Computed values

orthorhombic GeS (space group Pnma), 2D slab, 1 ML
functional: PET-OMat-S (machine-learned potential)
remark: doubtful: it includes the strain energy of another functional's geometry
formation energy from the elements: -0.24 eV per atom